The (V_B–H_i) defect complex in c-BN (charge 0, spin 1, about C3v symmetry, nucleus: B with 4 N at 1.51 to 1.58 Å, 1.51 Å from the atom with the most spin, mean of 3 alike) was studied in HSE06, where its C_Q(¹¹B) equals -0.39 MHz, its electric field gradient asymmetry parameter equals 0.56, its spin-up minus spin-down electron count in the atom's Voronoi cell equals -0.008 electrons, its N_s↑ − N_s↓ in the atom's PAW sphere equals -0.004 electrons and its atomic p spin population ρ_p (PAW sphere) equals -0.012 electrons.